oxygen vacancy with incorporated hydrogen near the interface between amorphous SiO<sub>2</sub> and the amorphous InGaZnO<sub>4</sub> beneath it, 0.7 Å deep in a-InGaZnO<sub>4</sub>, measured from interface 2 / HSE06 (remark: one site in one model; a lower structure may be missing; the passivant doesn't stay bonded at the defect; binding against interstitial H probably comes from the glass's unlike sites, not an attraction; includes a wider rearrangement of the stack; its depth differs with its charge; not checked against measurements) / binding energy (positive if bound) relative to interstitial H 4.1 Å into the amorphous SiO<sub>2</sub>, Fermi level at mid-gap of amorphous InGaZnO<sub>4</sub>: 0.69 eV